DFT results

BaSrCa₂Ti₄O₁₂ (I4/mmm, No. 139), biaxial ε∥ = +1%, (001) plane by CHGNet 0.3.0 (machine-learned potential) => energy relative to the unstrained structure 2.407 meV/atom, mean in-plane normal stress in the tension-positive convention 3.011 GPa
SnGeSeTe (Pmm2, No. 25), biaxial ε∥ = -0.75%, (001) plane by PBE => energy relative to the unstrained structure 0.934 meV/atom, mean in-plane normal stress in the tension-positive convention -0.681 GPa
CrMoB8 (C2/m), +1% biaxial strain in the (010) plane by PET-OMat-S (machine-learned potential) => energy relative to the unstrained structure 3.565 meV/atom, mean in-plane normal stress in the tension-positive convention 6.948 GPa
SnSi₃ (P4̄m2, No. 115), biaxial ε∥ = +1%, (110) plane by SevenNet-0 (machine-learned potential) => energy relative to the unstrained structure 1.420 meV/atom, mean in-plane normal stress in the tension-positive convention 0.966 GPa
hexagonal gallium(III) phosphide, under uniaxial strain of +0.5% in the [11̄00] direction by PET-OMAD-S (machine-learned potential) => energy relative to the unstrained structure 0.194 meV/atom, applied uniaxial stress (σ > 0 for tension) 0.604 GPa
SnSi7 (Pm), +1.5% biaxial strain in the (100) plane by PBE => energy relative to the unstrained structure 5.791 meV/atom, mean in-plane normal stress in the tension-positive convention 2.728 GPa
zincblende gallium(III) arsenide (F4̄3m, No. 216), +3% axial strain along [110] at fixed cross-section by PBE+D3(BJ) => energy relative to the unstrained structure 7.941 meV/atom, applied uniaxial stress (σ > 0 for tension) 3.607 GPa
Sc₂VN₃ (P3̄m1, No. 164), +3.6% axial strain along [112̄0] at fixed cross-section by LDA (remark: doubtful) => energy relative to the unstrained structure 18.74 meV/atom
tetragonal perovskite lead titanium oxide, under uniaxial strain of +1.6% in the [110] direction by LDA => energy relative to the unstrained structure 2.287 meV/atom, applied uniaxial stress (σ > 0 for tension) 3.879 GPa
CsW2O6 (Fd-3m), +2% biaxial strain in the (001) plane by SevenNet-0 (machine-learned potential) => energy relative to the unstrained structure 7.403 meV/atom, mean in-plane normal stress in the tension-positive convention 3.607 GPa
rhodium monosilicide (P2₁/c, No. 14), biaxial ε∥ = -1%, (100) plane by PBE => energy relative to the unstrained structure 3.254 meV/atom, mean in-plane normal stress in the tension-positive convention -3.802 GPa
niobium(IV) oxide (C2/m, No. 12), biaxial ε∥ = -1.2%, (100) plane by SevenNet-l3i5 (machine-learned potential) => energy relative to the unstrained structure 1.977 meV/atom, mean in-plane normal stress in the tension-positive convention -1.848 GPa